First-principles data

Q: What does HSE06 give for an O vacancy with 2 N in place of 2 O beside it near the interface of amorphous HfO2 on amorphous In2O3 (0.0 Å into the amorphous HfO2 from interface 1) (remark: one site in one model; the defect moves or rebonds away from this site; this method missed its lab check)?
A: The isotropic 14N hyperfine splitting constant of the atom bearing the most spin density, in the +1 charge state is 23.7 MHz.

Q: What does HSE06 give for an O-vacancy defect with NH added, near the a-SiO$_2$/a-InGaZnO$_4$ heterointerface (1.3 Å from interface 1 on the amorphous InGaZnO$_4$ side) (remark: one site in one model; this method missed its lab check)?
A: The isotropic 14N hyperfine splitting constant of the atom bearing the most spin density, in the +1 charge state is 34.8 MHz.

Q: What does HSE06 give for an O vacancy with added N near the interface of amorphous Al2O3 on amorphous InGaZn4O7 (6.4 Å into the amorphous InGaZn4O7 from interface 1) (remark: one site in one model; this method missed its lab check)?
A: The isotropic 14N hyperfine splitting constant of the atom bearing the most spin density, in the +3 charge state is 21.8 MHz.

Task: estimate the HSE06 result for V_O + N near the interface of a-Al$_2$O$_3$ on a-InGaZnO$_4$ (6.4 Å from interface 1 on the amorphous InGaZnO$_4$ side) (remark: one site in one model; this method missed its lab check).
Answer: isotropic 14N hyperfine splitting constant of the atom bearing the most spin density, in the +2 charge state 32.3 MHz

Q: What does HSE06 give for N on O's site with added H near the interface of amorphous Al2O3 on bixbyite In2O3(001) (2.5 Å into the bixbyite In2O3 from interface 1) (remark: one site in one model; the passivant doesn't stay bonded at the defect; this method missed its lab check)?
A: The isotropic 14N hyperfine splitting constant of the atom bearing the most spin density, in the +4 charge state is 21.1 MHz.

Task: estimate the HSE06 result for an N-Ga2Al dangling bond near the polar Al$_{0.25}$Ga$_{0.75}$N/Si$_3$N$_4$ interfaces (interface 2 (Si$_3$N$_4$ on N-polar Al$_{0.25}$Ga$_{0.75}$N(000$\bar{1}$)), 1.1 Å into the Al$_{0.25}$Ga$_{0.75}$N) (remark: one site in one model; this method missed its lab check).
Answer: isotropic 14N hyperfine splitting constant of the atom bearing the most spin density, in the 0 charge state 31.8 MHz

Task: estimate the HSE06 result for an O vacancy with added N near the interface of amorphous HfO2 on amorphous InGa3Zn2O8 (0.2 Å into the amorphous HfO2 from interface 1) (remark: one site in one model; this method missed its lab check).
Answer: isotropic 14N hyperfine splitting constant of the atom bearing the most spin density, in the +2 charge state 34.3 MHz